At the LAK level, AlCZr2 (space group R-3m, rhombohedral) (on the lattice of Zr2GaC) shows a density of states N(E) averaged over approximately EF ± 0.2 eV of 0.291 states/eV per atom and a Fermi-surface average of vF of 5.854 10⁵ m/s.